DFT results

Rb2CuTaTe4 (space group Fddd), neutral Te vacancy, Te-rich | r2SCAN+rVV10 | formation energy 3.1 eV
Pt3Ca2O8 (space group R-3m), neutral O vacancy defect, O-rich limit | DFT (r2SCAN) | formation energy 2.4 eV
SnZnCs2Te4 (space group I-42m), neutral Te vacancy defect, Te-rich limit | r2SCAN+rVV10 | formation energy 1.3 eV
Y3HfIr4 (space group P4/mmm), neutral Y vacancy, Y-rich | DFT (r2SCAN) | formation energy 3.1 eV
HgMg2Te3 (space group Cc), neutral Hg vacancy defect, Hg-rich limit | r2SCAN+rVV10 | formation energy 2.3 eV
CuLuS2 (space group P3m1), neutral Cu vacancy defect, Cu-rich limit | DFT (r2SCAN) | formation energy 0.4 eV
rhombohedral Sb2Te3 (space group R-3m), neutral Te vacancy, Te-rich | r2SCAN+rVV10 | formation energy 1.6 eV
AgCu2La2 (space group Cmmm), neutral Cu vacancy defect, Cu-rich limit | DFT (r2SCAN) | formation energy 0.6 eV